DFT results

Within r2SCAN+rVV10 with independent particles and HSE06's gap, where absorption reaches 1 per μm, rhombohedral AgLiGe<sub>2</sub>Te<sub>3</sub> (R3m, no. 160) (gap: HSE06, wavelength: 589, thickness: 500) (remark: by direct transitions alone, 0.17 eV above the indirect gap) is found to have a photon energy at which the absorption coefficient reaches 1 μm⁻¹ of 1.37 eV.
Within r2SCAN+rVV10, triclinic ZrTl<sub>4</sub>S<sub>4</sub> (P-1, no. 2) is found to have a lowest optical phonon frequency at Γ of 21 cm-1, an ω<sub>max</sub>(Γ) with LO–TO splitting of 322 cm-1 and a reciprocal effective permittivity for polarons (1/ε∞ − 1/ε0) of 0.0723.
CsRbAu2H4 (R-3m) was studied in r²SCAN, where its position of the strongest Raman peak between 1500 and 3000 cm⁻¹ equals 2091 cm-1, its differential Raman cross-section per unit volume of the most intense peak between 1500 and 3000 cm⁻¹ equals 199.8 10⁻⁹ per cm and steradian, its total Raman scattering efficiency in the 1500–3000 cm⁻¹ range (excluding LO modes) equals 201.2 10⁻⁹ per cm and steradian and its Raman area ratio A<sub>peak</sub>/A<sub>total</sub> (strongest peak within 1500–3000 cm⁻¹ over full spectrum) equals 53 %.
Within r2SCAN+rVV10, NaMnSb (Cmcm) is found to have a m<sub>h</sub>* along the heaviest direction of 3.34 m0, an energy separation to the next band at the valence band maximum of 0.32 eV, a minimum CB to CB+1 separation ΔE<sub>min</sub> around the CBM of 0.00 eV and a minimum splitting between the top two valence bands near the VBM of 0.08 eV.
Within isotropic Eliashberg theory in PBEsol, hexagonal CoTc<sub>6</sub>Ge (P-6m2, no. 187) is found to have a T<sub>c</sub> (isotropic Migdal–Eliashberg) of 6.8 K.
Within an independent-particle absorption spectrum (r2SCAN+D4, shifted to HSE06's gap), tetragonal tungsten oxytetrachloride (I4, no. 79) is found to have an ε<sub>∞</sub> (IPA) of 4.72, a static birefringence Δn (IPA) of 0.275, a long-wavelength refractive index (IPA) of 2.17, an Abbe number of 6.7 and a calculated energy of the absorption threshold above the fundamental gap of 0.13 eV.
TbTl7 (P4/mmm) was studied in r²SCAN, where its mass per unit volume equals 11.63 g/cc and its density of states at the Fermi energy equals 0.521 per eV per atom.
tetragonal AcNaPo<sub>2</sub> (I4<sub>1</sub>/amd, no. 141) was studied in HSE, where its calculated band gap E<sub>g</sub> equals 2.10 eV.